At the r²SCAN level, the Ar_i defect in cubic Al1 Sc1 in Pm-3m (argon in its most stable position, adjacent to 2 Al and 4 Sc, with off-site displacement of host Al) shows a nearest Ar–Al separation of 2.41 angstrom, a nearest Ar–Sc separation of 2.53 angstrom and a distance from Ar to the nearest ideal Al lattice site (vacant) of 1.69 angstrom.